Simulation summary

According to DFT (r2SCAN), Re2SSeTe2 [R3m] has a DOS within ~0.2 eV of E<sub>F</sub> of 0.539 states/eV per atom, a near-E<sub>F</sub> spin polarization of 68.57 % and a highest spin magnetic moment among all atomic sites of 0.935 μB.
At the DFT (LDA) level, NbIrAgAl [P42/mmc] shows a DOS within ~0.2 eV of E<sub>F</sub> of 0.604 states/eV per atom.
At the MS-B86bl level, tetragonal FeRuCaGe<sub>2</sub> [I-4m2] shows a DOS within ~0.2 eV of E<sub>F</sub> of 0.388 states/eV per atom, a near-E<sub>F</sub> spin polarization of -16.42 % and a highest spin magnetic moment among all atomic sites of 2.358 μB.
At the DFT (r2SCAN) level, orthorhombic Al<sub>2</sub>Hg<sub>2</sub>FeMn<sub>3</sub> [Fmmm] (constrained to the Mn<sub>3</sub>FeZn<sub>2</sub>Al<sub>2</sub> lattice) shows a DOS within ~0.2 eV of E<sub>F</sub> of 0.393 states/eV per atom, a near-E<sub>F</sub> spin polarization of -19.00 %, a Voigt–Reuss–Hill shear modulus of 90.99 GPa, a VRH Young's modulus of 237.2 GPa, a highest spin magnetic moment among all atomic sites of 3.202 μB and a Poisson's ratio ν<sub>H</sub> in the Hill approximation of 0.303.
At the SCAN level, cubic Al<sub>2</sub>AgCo [Fm-3m] (under an applied pressure of 2.5 GPa) shows a DOS within ~0.2 eV of E<sub>F</sub> of 0.562 states/eV per atom and a Fermi-surface average of v<sub>F</sub> of 5.296 10⁵ m/s.
According to DFT (LDA), tetragonal PtFe<sub>2</sub>Mn [I-4m2] (constrained to the MoFe<sub>2</sub>Pt lattice) (remark: doubtful) has a DOS within ~0.2 eV of E<sub>F</sub> of 1.185 states/eV per atom, a Fermi-surface average of v<sub>F</sub> of 2.353 10⁵ m/s, a near-E<sub>F</sub> spin polarization of -46.49 %, a highest spin magnetic moment among all atomic sites of 2.624 μB, a magnetocrystalline anisotropy K per atom (K > 0 for an easy axis) of -0.536 meV per atom and a magnetocrystalline anisotropy energy per unit volume (positive values favor an easy axis) of -6.889 MJ/m³.
According to SCAN+rVV10, tetragonal Ni<sub>5</sub>Fe<sub>2</sub>Nb [I4/mmm] (constrained to the CrFe<sub>2</sub>Ni<sub>5</sub> lattice) has a DOS within ~0.2 eV of E<sub>F</sub> of 0.559 states/eV per atom, a near-E<sub>F</sub> spin polarization of -75.86 % and a highest spin magnetic moment among all atomic sites of 2.555 μB.
According to DFT (PBEsol), tetragonal ZnIr<sub>2</sub>Ti<sub>2</sub> [P4/mbm] has a DOS within ~0.2 eV of E<sub>F</sub> of 0.768 states/eV per atom.
According to LDA (VWN), NbSe [P-6m2] (on the lattice of NbS) has a DOS within ~0.2 eV of E<sub>F</sub> of 0.561 states/eV per atom and a Fermi-surface average of v<sub>F</sub> of 5.771 10⁵ m/s.
At the hybrid DFT (HSE06) level, rhombohedral V<sub>2</sub>NbMoC<sub>3</sub> [R3m] shows a DOS within ~0.2 eV of E<sub>F</sub> of 0.403 states/eV per atom.
According to DFT (PBEsol), tetragonal Ga<sub>6</sub>AuLa [P4/mmm] ((001) plane strained biaxially by +3%, remaining dimensions unchanged) has a DOS within ~0.2 eV of E<sub>F</sub> of 0.291 states/eV per atom, a total energy per atom referenced to zero strain of 18.67 meV per atom and a direction-averaged in-plane stress σ<sub>ip</sub> (positive for tension) of 4.773 GPa.
According to hybrid DFT (HSE06), tetragonal Ga<sub>2</sub>Ni<sub>2</sub>Sr [I4/mmm] (constrained to the SrNi<sub>2</sub>Si<sub>2</sub> lattice) has a DOS within ~0.2 eV of E<sub>F</sub> of 0.578 states/eV per atom.
At the DFT (PBEsol) level, hexagonal CrNbP [P-62m] shows a DOS within ~0.2 eV of E<sub>F</sub> of 0.804 states/eV per atom, a near-E<sub>F</sub> spin polarization of 10.03 % and a highest spin magnetic moment among all atomic sites of 0.130 μB.
According to DFT (r2SCAN), orthorhombic Cd<sub>2</sub>Sr<sub>3</sub>O<sub>5</sub> [Immm] (constrained to the Sr<sub>3</sub>Cu<sub>2</sub>O<sub>5</sub> lattice) has a DOS within ~0.2 eV of E<sub>F</sub> of 0.140 states/eV per atom.
According to rev-vdW-DF2, VRuIrSi3 [Pmm2] has a DOS within ~0.2 eV of E<sub>F</sub> of 0.620 states/eV per atom.
At the mBEEF level, Cu6Ge [R-3m] shows a DOS within ~0.2 eV of E<sub>F</sub> of 0.277 states/eV per atom.
According to rev-vdW-DF2, hexagonal NiCoCu<sub>6</sub> [P-6m2] has a DOS within ~0.2 eV of E<sub>F</sub> of 0.561 states/eV per atom, a near-E<sub>F</sub> spin polarization of -27.80 % and a highest spin magnetic moment among all atomic sites of 1.515 μB.
According to r2SCAN+rVV10, A15 SnV<sub>3</sub> has a DOS within ~0.2 eV of E<sub>F</sub> of 1.423 states/eV per atom.
According to TM, Mo2Al3 [I4/mmm] has a DOS within ~0.2 eV of E<sub>F</sub> of 0.528 states/eV per atom.
At the DFT (LDA) level, D019 InTi<sub>3</sub> [P6<sub>3</sub>/mmc] ((0001) plane strained biaxially by +1%, remaining dimensions unchanged) shows a DOS within ~0.2 eV of E<sub>F</sub> of 1.065 states/eV per atom.
At the DFT (PBEsol) level, orthorhombic AlPd<sub>2</sub>Ba<sub>2</sub> [Fdd2] (constrained to the Sr<sub>2</sub>Pd<sub>2</sub>Al lattice) shows a DOS within ~0.2 eV of E<sub>F</sub> of 0.673 states/eV per atom.
At the MS2 level, Nb4Au [Fmmm] shows a DOS within ~0.2 eV of E<sub>F</sub> of 0.889 states/eV per atom.
According to HSE06+D3(BJ), rhombohedral SbS<sub>2</sub>H [R3m] has a DOS within ~0.2 eV of E<sub>F</sub> of 0.497 states/eV per atom and a Fermi-surface average of v<sub>F</sub> of 5.024 10⁵ m/s.
At the r2SCAN+rVV10 level, tetragonal TiCa<sub>2</sub>S<sub>2</sub>Se<sub>2</sub> [I4/mmm] shows a DOS within ~0.2 eV of E<sub>F</sub> of 0.160 states/eV per atom.
At the DFT (r2SCAN) level, cubic PbFeRuZr [F-43m] shows a DOS within ~0.2 eV of E<sub>F</sub> of 0.203 states/eV per atom, a Fermi-surface average of v<sub>F</sub> of 1.698 10⁵ m/s, a Voigt–Reuss–Hill shear modulus of 91.17 GPa, a VRH Young's modulus of 234.3 GPa, an elastic tensor component C<sub>11</sub> of 299.2 GPa and an elastic tensor component C<sub>12</sub> of 122.5 GPa.
According to rev-vdW-DF2, hexagonal Al<sub>4</sub>Pd<sub>2</sub>Sc<sub>3</sub> [P-6] has a DOS within ~0.2 eV of E<sub>F</sub> of 0.378 states/eV per atom.
According to DFT (LDA), orthorhombic Al<sub>4</sub>CuNiRh<sub>2</sub> [Amm2] (under an applied pressure of 10 GPa) (remark: doubtful: the average over energy may be far from the value at the Fermi level itself, and can even change the other way) has a DOS within ~0.2 eV of E<sub>F</sub> of 0.364 states/eV per atom.
At the DFT (PBEsol) level, orthorhombic Co<sub>2</sub>Ti [Cmmm] shows a DOS within ~0.2 eV of E<sub>F</sub> of 1.054 states/eV per atom, a near-E<sub>F</sub> spin polarization of -20.36 % and a highest spin magnetic moment among all atomic sites of 0.263 μB.
According to DFT (r2SCAN), orthorhombic Sn<sub>2</sub>Hf [Cmcm] (remark: doubtful) has a DOS within ~0.2 eV of E<sub>F</sub> of 0.322 states/eV per atom.
At the MS-PBEl level, tetragonal In<sub>5</sub>Ru<sub>4</sub>Fe [P4/mmm] shows a DOS within ~0.2 eV of E<sub>F</sub> of 0.745 states/eV per atom, a near-E<sub>F</sub> spin polarization of -13.49 % and a highest spin magnetic moment among all atomic sites of 2.473 μB.
According to hybrid DFT (HSE06), orthorhombic MnNi<sub>3</sub>Fe<sub>4</sub> [Pmmm] (remark: doubtful: it relaxed to a cell whose proportions differ from the given one's by over 8%) has a DOS within ~0.2 eV of E<sub>F</sub> of 0.257 states/eV per atom, a near-E<sub>F</sub> spin polarization of -17.48 %, a Voigt–Reuss–Hill shear modulus of 58.58 GPa, a VRH Young's modulus of 154.7 GPa, a highest spin magnetic moment among all atomic sites of 3.991 μB and a Poisson's ratio ν<sub>H</sub> in the Hill approximation of 0.321.
At the mBEEF level, orthorhombic CoAlSe<sub>3</sub> [Cmc2<sub>1</sub>] shows a DOS within ~0.2 eV of E<sub>F</sub> of 0.089 states/eV per atom.